| crystal | symmetry | system | method | remark | effective mass of electrons [m₀] |
|---|---|---|---|---|---|
| AlIn2GaP4 | P-42m | - | WC | - | 0.19 |
| TiPbCa<sub>2</sub>O<sub>6</sub> | I4/m, no. 87 | - | DFT (PBEsol) | - | 0.42 |
| SnHfO<sub>4</sub> | Pmma, no. 51 | - | AM05 | - | 0.83 |
| GaAlAsSb | R3m | - | DFT (PBEsol) | - | 0.08 |
| ordered Ge<sub>0.5</sub>Sn<sub>2</sub>Si<sub>0.5</sub>N<sub>4</sub> | Pm, no. 6 | - | DFT (PBEsol) | - | 0.17 |
| In6Al5GaP10As2 | P1 | - | DFT-LDA | - | 0.10 |
| Mg2CdZn3Se6 | P31m | - | GLLB-SC | - | 0.16 |
| InGa<sub>2</sub>Y<sub>3</sub>N<sub>6</sub> | Cm, no. 8 | - | DFT (PBE) | - | 0.18 |
| ordered Ga<sub>0.6</sub>Al<sub>0.4</sub>P | Cm, no. 8 | - | TPSS | doubtful | 0.35 |
| LuYCl<sub>6</sub> | C2, no. 5 | - | r2SCAN meta-GGA | doubtful | 1.20 |
| GaInBP<sub>3</sub> | P3m1, no. 156 | - | PW91 | doubtful: the gap is so narrow that the bands may be inverted | 0.14 |
| InGa5Te6 | Cm | - | r2SCAN+D4 | - | 0.22 |
| Ba4SnPb3S8 | P1 | - | DFT-LDA | - | 0.26 |
| Bi3SbTe6 | Pm | sheet, 1 layer | DFT-LDA | - | 0.09 |
| SiGeN2O | Cc | - | WC | - | 0.43 |
| AlScGaInO<sub>6</sub> | R3, no. 146 | - | DFT (PBEsol) | - | 0.33 |
| V<sub>2</sub>BiLuO<sub>8</sub> | I-4, no. 82 | - | mBJ | - | 2.90 |
| m-gallium monotelluride | - | - | r2SCAN+D3(BJ) | - | 0.24 |
| Sn<sub>3</sub>Rb<sub>2</sub>CsI<sub>9</sub> | P-3m1, no. 164 | - | PBE+D3 | - | 0.09 |
| AlGa<sub>2</sub>ScO<sub>6</sub> | R3, no. 146 | - | DFT (PBE) | - | 0.36 |
| yttrium orthoniobate | P2<sub>1</sub>, no. 4 | - | DFT (PBE) | - | 2.04 |
| BiSbSeTe<sub>2</sub> | P2/m, no. 10 | two-dimensional crystal, 1 layer thick | r2SCAN+D3(BJ) | - | 0.11 |
| Al8AsPSb6 | Amm2 | - | DFT-LDA | - | 0.14 |
| SnGe<sub>2</sub>Si<sub>3</sub>C<sub>6</sub> | P-62m, no. 189 | - | rVV10 | - | 0.46 |